Task: estimate the G0W0@ωB97X-D3(BJ)//ωB97X-D3(BJ) result for gaseous Ti(NEtMe)3 (name: tris(ethylmethylamido)titanium) (remark: not checked against measurements).
Answer: binding energy of occupied level 7, counted from the highest, with levels of like energy grouped 12.4 eV, binding energy of occupied level 8, counted from the highest, with levels of like energy grouped 12.4 eV, binding energy of occupied level 9, counted from the highest, with levels of like energy grouped 12.8 eV, binding energy of occupied level 10, counted from the highest, with levels of like energy grouped 13.2 eV, binding energy of occupied level 11, counted from the highest, with levels of like energy grouped 13.6 eV and binding energy of occupied level 12, counted from the highest, with levels of like energy grouped 13.7 eV

Q: What does G0W0@ωB97X-D3(BJ)//ωB97X-D3(BJ) give for gaseous Rh(C2H4)2 (name: bis(ethylene)rhodium) (remark: not checked against measurements)?
A: The binding energy of occupied level 7, counted from the highest, with levels of like energy grouped is 11.5 eV, the binding energy of occupied level 8, counted from the highest, with levels of like energy grouped is 11.7 eV, the binding energy of occupied level 9, counted from the highest, with levels of like energy grouped is 12.9 eV, the binding energy of occupied level 10, counted from the highest, with levels of like energy grouped is 14.4 eV, the binding energy of occupied level 11, counted from the highest, with levels of like energy grouped is 14.8 eV and the binding energy of occupied level 12, counted from the highest, with levels of like energy grouped is 15.9 eV.

Task: estimate the G0W0@ωB97X-D3(BJ)//ωB97X-D3(BJ) result for gaseous BBr3(OMe2) (name: tribromo(dimethyl ether)boron).
Answer: binding energy of occupied level 7, counted from the highest, with levels of like energy grouped 13.7 eV, binding energy of occupied level 8, counted from the highest, with levels of like energy grouped 14.7 eV, binding energy of occupied level 9, counted from the highest, with levels of like energy grouped 15.2 eV, binding energy of occupied level 10, counted from the highest, with levels of like energy grouped 16.0 eV, binding energy of occupied level 11, counted from the highest, with levels of like energy grouped 18.1 eV and binding energy of occupied level 12, counted from the highest, with levels of like energy grouped 18.2 eV

Task: estimate the G0W0@ωB97X-D3(BJ)//ωB97X-D3(BJ) result for gaseous IrFCl3 (name: trichlorofluoroiridium) (remark: not checked against measurements).
Answer: binding energy of occupied level 7, counted from the highest, with levels of like energy grouped 12.0 eV, binding energy of occupied level 8, counted from the highest, with levels of like energy grouped 12.3 eV, binding energy of occupied level 9, counted from the highest, with levels of like energy grouped 12.6 eV, binding energy of occupied level 10, counted from the highest, with levels of like energy grouped 12.6 eV, binding energy of occupied level 11, counted from the highest, with levels of like energy grouped 12.9 eV and binding energy of occupied level 12, counted from the highest, with levels of like energy grouped 13.0 eV